NH2/H-terminated AlN(10-10) (one NH2 per surface Al, one H per surface N), reaction N-AlMeCl* + H → N-AlCl* + CH4 (ligand's removal by a hydrogen atom; following N-H* + AlMe2Cl → N-AlMeCl* + CH4; the grafted Al is bonded to one N and one NH2 of the surface), simulation cell of area 0.93 nm² / transition-state theory on HSE06-D3(BJ)//r2SCAN+rVV10 (remark: not checked against measurements) / log10 of the rate of crossing the barrier in s⁻¹ (from the gas at 1 Torr, per free site, 100 °C) -6.1 / log10 of the rate of crossing the barrier in s⁻¹ (from the gas at 1 Torr, per free site, 200 °C) -3.7 / log10 of the rate of crossing the barrier in s⁻¹ (from the gas at 1 Torr, per free site, 300 °C) -2.1 / log10 of the rate of crossing the barrier in s⁻¹ (from the gas at 1 Torr, per free site, 400 °C) -1.0
densified amorphous SiO2, reaction Si-O + NH3 → Si-NH2 + H-O of one molecule with one Si-O bond, mean over 3 typical bonds / r2SCAN on r2SCAN+rVV10 geometries (remark: the same calculation in r2SCAN+rVV10 missed its lab check on reaction energies; the glass is a bond-switching model; at some sites the attacked bond doesn't fully break) / reaction energy (from the free gas and the empty glass, negative if favourable) 1.62 eV
splitting of Al(C2H5)F* into AlF* + C2H5* on the mixed aluminum/ruthenium-terminated RuAl(110) surface / RPBE//rev-vdW-DF2 (remark: this method puts whole depositions too far uphill) / reaction energy (each species adsorbed separately) -0.18 eV
adsorbed Mg monomer at a type-B step (triangular microfacet) on Pt(111) / transition-state theory on PBEsol (remark: the same calculation in r2SCAN+rVV10 missed its lab check on barriers) / rate per path of hopping on the terrace (25 °C) 2e+10 s⁻¹ / rate per path of hopping on the terrace (100 °C) 5.6e+10 s⁻¹
monoclinic zirconium oxide in P2_1/c, no. 14, Tc_Zr, charge +1, spin 1, about C1 symmetry, nucleus: O with 1 Tc at 2.05 Å and 3 Zr at 2.18 to 2.31 Å, 2.05 Å from the atom with the most spin / DD-PBE0 on HSE06 geometries / isotropic ¹⁷O hyperfine coupling a -1.51 MHz / axial ¹⁷O hyperfine coupling b (A∥ = a + 2b) -3.37 MHz / quadrupole coupling eQVzz/h of ¹⁷O -4.16 MHz / net spin on the atom (in its Voronoi cell) 0.043 electrons
structurally rearranged model of a-Si3N4 with F and NH species, one impact of a neutral 25 eV He atom, normal incidence, impact parameter 1.77 Å to H (0.7 Å above the top) and 1.30 Å to N (at the top), slab at 0 K, depths below the host's highest atom, negative above it / r2SCAN molecular dynamics (remark: one trajectory, not a mean; a learned potential made the glass) / kinetic energy of the slab (at 0.4 fs) 0.00 eV / kinetic energy of the slab (at 2.2 fs) 0.00 eV / kinetic energy of the slab (at 4.1 fs) 0.00 eV / kinetic energy of the slab (at 6 fs) 0.02 eV / kinetic energy of the slab (at 8.1 fs) 0.21 eV / kinetic energy of the slab (at 10.3 fs) 0.69 eV
IGZO in P2/m, no. 10, Ga_Zn-Li_Zn associate, Ga and Zn ordered in rows, charge +1, spin 1/2, about C1 symmetry, nucleus: Zn with 4 O at 1.96 to 2.04 Å, 2.04 Å from the atom with the most spin / r2SCAN on HSE06 geometries / quadrupole coupling eQVzz/h of ⁶⁷Zn 12.6 MHz / net spin on the atom (in its Voronoi cell) 0.003 electrons
pristine Mo(110), surface Mo atom (bonded to 10 Mo, and to Zn of the adsorbate; level with the adsorbate-free surface's top heavy atom; one of 3 alike) beside reacted ZnMe2 (split into CH3Zn (on Mo) and CH3 (on Mo)), areal coverage of 0.89 per square nanometer / r2SCAN ΔSCF on r2SCAN+rVV10 geometries (remark: its lab check passed, but had no case like this; other products may be lower) / core-level Mo 3d5/2 binding energy (from the Fermi level, calibrated to one measured line) 227.63 eV / core-level Mo 3d5/2 binding-energy shift (relative to the substrate's own line) -0.26 eV / initial-state part of the Mo 3d5/2 shift (relative to the substrate's own line) -0.16 eV / final-state (screening) part of the Mo 3d5/2 shift (relative to the substrate's own line) -0.10 eV
amorphous-phase Ga2O3, Ga atom (bonded to 5 O; 3.68 Å from the defect) at an O vacancy with one H 2.1 Å away (charge -1; as H on metal; the missing O was bonded to 3 Ga; the metals nearest to the vacant site are Ga at 1.4 Å, Ga at 1.6 Å, Ga at 2.2 Å, Ga at 3.2 Å and Ga at 3.6 Å) / HSE06 on r2SCAN geometries (remark: such values missed their lab check; a learned potential made the glass; metals trap two of the electrons) / quadrupole coupling C_Q of ⁷¹Ga 11.7 MHz
WOCl4 adsorbed at 4.8 CH3 nm⁻² precoverage on the Si-terminated tetragonal WSi2(112) surface, A = 1.24 nm² / rev-vdW-DF2 (remark: includes a transfer of charge that depends on the cell, and is probably overstated) / W-Cl bond length within the adsorbate 2.32 Å / W-O bond length within the adsorbate 1.70 Å
sinoite (disilicon dinitride oxide), Cr_Si, charge -1, spin 3/2, about C1 symmetry, nucleus: Cr with 1 O at 1.84 Å and 3 N at 1.91 to 1.92 Å, part of the defect and with the most spin / HSE06 hybrid DFT (remark: transition-metal guests' couplings missed their lab check; the orbital term is left out, and may be large) / principal ⁵³Cr hyperfine value (smallest in size) 17.2 MHz / principal ⁵³Cr hyperfine value (middle in size) 24.9 MHz / principal ⁵³Cr hyperfine value (largest in size) 30.7 MHz / core-polarization part of the isotropic ⁵³Cr hyperfine coupling 51.1 MHz
a-GaZnO (Ga:Zn = 2:1), Zn atom (neighbours O at 1.92, 2.07, 2.08 and 2.11 Å; nearest metal Zn at 2.86 Å; 4.23 Å from the defect) at an O vacancy holding one H (charge 0; as H on metal; the missing O was bonded to 2 Ga and 1 Zn; nearest metals Zn at 1.7 Å, Ga at 2.1 Å, Ga at 2.5 Å, Ga at 3.0 Å and Ga at 3.2 Å) / r2SCAN meta-GGA (remark: not checked against measurements; a learned potential made the glass; it may ionize in a larger cell; the isotropic part lacks core polarization; this form is never the stable one in HSE06) / isotropic ⁶⁷Zn hyperfine coupling 6.9 MHz / principal ⁶⁷Zn hyperfine value (smallest in size) 6.8 MHz / principal ⁶⁷Zn hyperfine value (middle in size) 6.9 MHz / principal ⁶⁷Zn hyperfine value (largest in size) 7.1 MHz
a-InGaO (In:Ga = 2:1), O atom (bonded to 1 In and 2 Ga; 2.28 Å from the defect) at interstitial H (charge -1; as a hydroxyl; nearest metals In at 2.5 Å, In at 2.6 Å, In at 2.7 Å, Ga at 2.8 Å and Ga at 3.1 Å) / HSE06 on r2SCAN geometries (remark: such values missed their lab check; a learned potential made the glass; metals trap two of the electrons, and in HSE06 such forms are almost never as stable as charge +1; includes a lasting rearrangement of the glass) / quadrupole coupling C_Q of ¹⁷O 5.64 MHz
MgZnO2 in Pmc21, Fe on Mg's site, an ordered alloy / DD-RSH-CAM (remark: this method missed its lab check on levels) / emission width at 300 K (hole capture at charge 0) 0.76 eV
luzonite Ga3AlAs4, Ca_Ga, chemically ordered alloy / HSE06 hybrid DFT (remark: unreliable, as a larger cell changes the relaxation energy greatly; not checked against measurements) / relaxation energy (electron capture at charge 0) 0.21 eV / mean phonon energy (electron capture at charge 0) 21 meV
hydroxylated monoclinic HfO2(001), with 7.6 bridging OH per nm², surface Hf atom (bonded to 6 O, and to O of the adsorbate; 1.1 Å below the adsorbate-free surface's top heavy atom) beside intact adsorbed MoO2Cl2, coverage 0.95 per nm² / r2SCAN ΔSCF on r2SCAN+rVV10 geometries (remark: its lab check passed, but had no case like this; less sure for a transition metal in a compound) / core-level Hf 4f7/2 binding-energy shift (relative to the substrate's own line) 0.38 eV / initial-state part of the Hf 4f7/2 shift (relative to the substrate's own line) 0.27 eV / final-state (screening) part of the Hf 4f7/2 shift (relative to the substrate's own line) 0.11 eV
calcium fluoride in Fm-3m, no. 225, Na_Ca-H_i associate, charge 0, C2v symmetry, local vibrational mode: the 2nd highest of 4, a bend or wag of H across its bonds to F and F / r2SCAN meta-GGA / isotope shift of the harmonic wavenumber (D in place of the defect's H) -436.0 cm-1 / harmonic H/D wavenumber ratio (D in place of the defect's H) 1.401
bilayer of H-MoSeTe (Se-Mo-Te from the bottom) in AbA AbA stacking, stacking listed bottom to top, anions in uppercase / rev-vdW-DF2 (remark: not checked against measurements; sensitive to the choice of valence shells) / energy relative to AbA BcB stacking 89.18 meV per unit cell / interlayer spacing between the facing atomic planes 3.941 Å
Sb_3 on H-terminated Si(100)-(2×1), one H per dimer atom, most stable structure that is 3D or stands on the surface / r2SCAN+rVV10 / shortest Sb-Sb distance within the cluster 2.70 Å / shortest distance to a surface H atom 2.89 Å / net Bader charge on the cluster 0.08 e / net Hirshfeld spin moment on the cluster 0.7 μB / adhesion energy against the free cluster frozen in this shape (positive if bound) 0.44 eV
cobalt disilicide in Fm-3m, no. 225, random distribution of interstitial carbon, 5.8 per 100 host sites, initial site from a DFT search / LDA on PBEsol geometries (remark: the interstitials may not be on their most stable site) / density of states at the Fermi level 0.28 states/(eV atom)
MgZnO2 (Pmc2₁) with 12.5% Sn substitution for Mg (2.6×10²¹ cm⁻³), ordered alloy, periodically repeated neutral dopants, lattice constants fixed at the undoped r2SCAN values, no SOC / HSE06 on r2SCAN geometries (remark: not checked against measurements; the host is distorted throughout the cell; the conduction band edge is ill-defined) / shift on doping of the lowest level into which the conduction band edge splits -2.462 eV / spectral weight of the lowest level into which the conduction band edge splits 38 % / shift on doping of the second-lowest level into which the conduction band edge splits 0.990 eV / spectral weight of the second-lowest level into which the conduction band edge splits 57 %
CO2(ads) on Ti5Si3(0001) with Si/Ti termination / detailed balance with unit sticking on optB88-vdW//rev-vdW-DF2 (remark: the same calculation in rev-vdW-DF2 missed its lab check on binding energies; the program warned about an electronic state) / log10 of the desorption rate constant in s⁻¹ (200 °C) -7.3 / log10 of the desorption rate constant in s⁻¹ (300 °C) -3.2 / log10 of the desorption rate constant in s⁻¹ (400 °C) -0.3
alpha-aluminium oxide, Li_Al, net magnetization 1 μB (q = -1), 0 μB (q = -2) / r2SCAN meta-GGA (remark: less sure for a partly filled level; from an extrapolated curve; such barriers missed their lab check, and real ones can be far lower) / classical capture barrier from the configuration-coordinate curves (hole capture at charge -2) 0.04 eV / Marcus capture barrier (hole capture at charge -2) 0.03 eV
reaction SiH3N(CH3)2* → N(CH3)2* + SiH3* on Ni-terminated δ-Ni2Si(100) (axes b < a < c) precovered with 2.9 PF3 per nm², A = 1.05 nm² / RPBE//rev-vdW-DF2 / energy of the transition state relative to the gas-phase reactant 0.46 eV / energy of the transition state less that on the clean surface, both relative to the gas 0.55 eV